With rev-vdW-DF2//r²SCAN+rVV10, we obtain for the reaction C6H6N* + H2O → aniline + OH* at a full inhibitor layer of aniline (bound by aniline → C6H6N* + ½ H2; 2.0 per nm²) on bare Co(0001) (1.47 nm² cell) (remark: r2SCAN+rVV10 missed its lab check on layers' densities and losses; an unconfirmed saddle; the reference surface isn't in its lowest form; the saddle covers only part of the step; the top comes before the co-reactant splits) a transition-state energy (relative to the separated reactants) of -0.42 eV.

With r²SCAN+rVV10//rev-vdW-DF2, we obtain for an adlayer of dmap on Ni/Si-terminated NiSi(111) (1.54 nm² cell, dmap: 1-dimethylamino-2-propoxide) (remark: not checked against measurements; a forced packing, past saturation) a mean formation energy per adsorbate (4.5 per nm², against CH4(g), H2O(g), NH3(g) and H2(g)) of 4.06 eV.

With HSE06 ΔSCF on r²SCAN geometries, we obtain for a Ga atom (neighbours O at 1.84, 1.89, 1.96, 2.00 and 2.03 Å; nearest metal Ga at 3.07 Å; 2.43 Å from the defect) at interstitial H (charge +1; as a hydroxyl; nearest metals Ga at 2.3 Å, Ga at 2.4 Å, Ga at 2.5 Å, Ga at 2.8 Å and Ga at 3.4 Å) in a-InGaO (In:Ga = 1:5) (remark: not checked against measurements; a learned potential made the glass; includes a lasting rearrangement of the glass; without the cell's charged background, about 0.2 eV higher per unit of positive charge) a core-level Ga 2p binding-energy shift (relative to its element's mean in the defect-free film) of 0.23 eV.

With PBEsol + Boltzmann transport with a constant mean free path, we obtain for NbO (Pm$\bar{3}$m) (after r2SCAN structural relaxation) (remark: not checked against measurements) a transverse orbital magnetoresistance Δρ/ρ (averaged over three axes, with field times mean free path at 100 T nm) of 1.2 %, a transverse orbital magnetoresistance Δρ/ρ (averaged over three axes, with field times mean free path at 1000 T nm) of 33 %, a longitudinal orbital magnetoresistance Δρ/ρ (averaged over three axes, with field times mean free path at 100 T nm) of 0.61 % and a longitudinal orbital magnetoresistance Δρ/ρ (averaged over three axes, with field times mean free path at 1000 T nm) of 19 %.

Calculations on an ordered monolayer of the aminosilane C22H49NSi (O-H* + R-SiMe2(NMe2) → O-SiMe2R* + HNMe2, R = octadecyl) on silanol-terminated alpha-quartz SiO$_2$(0001) (9.7 OH nm⁻², all geminal) (grafting density 3.25 molecules/nm², 2 per simulation cell) with rev-vdW-DF2 (remark: this kind of calculation missed its lab check) yield a monolayer thickness (from the uncoated surface's top atom to the molecules', not counting H) of 16.2 Å.

Calculations on the reaction [C4H9S]* + Hf(NMe2)4 → NMe2* + [C4H9S]Hf(NMe2)3 (Hf(NMe2)4 = tetrakis(dimethylamido)hafnium) at a full inhibitor layer of butanethiol (bound by BuSH → C4H9S* + ½ H2; 5.6 per nm²), less one molecule per cell, on bare Cu(110) (1.08 nm² cell, gas at 10 Pa) with transition-state theory on rev-vdW-DF2//r²SCAN+rVV10 (remark: not checked against measurements; a higher saddle may lie on the way; a surface atom is drawn up, over an unknown barrier; an inhibitor lifts off the surface, over an unknown barrier; from a constrained structure, not a true saddle; the true top may be higher; with estimated vibrations) yield a log10 of the rate constant of the reaction from the adsorbed state in s⁻¹ (250 °C) of -13.3.

With binary-encounter-Bethe (BEB) theory on Hartree-Fock orbitals with an ωB97M-V threshold, we obtain for gaseous FeCpH(CO) (name: carbonyl(cyclopentadienyl)hydridoiron) (remark: not checked against measurements; Hartree-Fock's electronic state may differ from DFT's) a total electron-impact ionization cross section at 50 eV of 14.6 Å², a total electron-impact ionization cross section at 70 eV of 15.9 Å², a total electron-impact ionization cross section at 100 eV of 15.9 Å², a total electron-impact ionization cross section at 200 eV of 13.3 Å², a total electron-impact ionization cross section at 500 eV of 8.18 Å² and a total electron-impact ionization cross section at 1000 eV of 5.08 Å².

Calculations on the etch step *RhF3 + *F → RhF4(g) (the Rh is an adatom, and takes F from the terrace) on Rh(111) at a terrace loading of 4.0 F/nm² (A = 0.99 nm² per surface cell) with RPBE//r²SCAN+rVV10 (remark: not checked against measurements; its electronic state is in doubt; r2SCAN+rVV10's magnetism here may be an artefact) yield a reaction energy (to the adsorbed products, before desorption) of 0.00 eV and a reaction energy (to the adsorbed product in its lowest form found) of -0.11 eV.

With r²SCAN, we obtain for a Zn atom (bonded to 3 O; to 5 O without the defect; 1.96 Å from the defect) at an O vacancy (charge 0; the missing O was bonded to 1 In, 1 Ga and 2 Zn; nearest metals Ga at 1.7 Å, Zn at 1.9 Å, Zn at 2.0 Å, In at 2.9 Å and Ga at 3.2 Å) in a-In–Ga–Zn–O with cation ratio In:Ga:Zn = 4:2:3 (remark: such values missed their lab check; a learned potential made the glass; the sign means little, as η is near 1) a quadrupole coupling C_Q of ⁶⁷Zn of -14.0 MHz and a field-gradient asymmetry η of 0.95.

With rev-vdW-DF2 with HSE06 band edges, we obtain for Mo substituting for Mg in normal spinel MgAl$_2$O$_4$ (chemical potentials referenced to the elemental phases) (remark: not checked against measurements) a formation energy with Fermi level in mid gap of 5.75 eV and a most stable charge with Fermi level in mid gap of 2 e.

With r²SCAN with a full core hole, we obtain for an O atom (of a hydroxyl; neighbours In at 2.21 Å (which has 6 O), In at 2.33 Å (6 O), In at 2.44 Å (5 O); H at 1.005 Å; 1.01 Å from the defect) at interstitial H (charge +1; as a hydroxyl; nearest metals In at 2.5 Å, In at 2.6 Å, In at 2.7 Å, In at 2.7 Å and In at 3.0 Å) in amorphous In-Ga-Zn oxide (In:Ga:Zn = 5:1:3) (1 eV broadening, energy scale calibrated to ZnO's measured peak) (remark: not checked against measurements; a learned potential made the glass) a peak cross-section of the O K-edge absorption (1st of 2 peaks) of 0.93 Mb and a peak cross-section of the O K-edge absorption (2nd of 2 peaks) of 1.47 Mb.

Calculations on the etch step *Hf + *NH2 + HF(g) + H2O(g) → *Hf-F + H2O(g) + NH3(g) (HF turning NH2 into NH3, with H2O as the proton's relay) on aminated m-HfO$_2$(001) with 3.8 bridging NH$_2$ and 3.8 bridging OH per nm² (A = 1.06 nm² per surface cell) with rev-vdW-DF2//r²SCAN+rVV10 (remark: not checked against measurements; the surface is metastable, as it has a lower form) yield a co-adsorption energy of both molecules before reaction (negative if bound) of -1.03 eV, a reaction energy (from the separated reactants to the separated products) of -0.32 eV, a reaction energy (from the separated reactants to the separated products, at the best site found) of -1.03 eV and a reaction energy (from the separated reactants to the adsorbed products, before desorption) of -1.95 eV.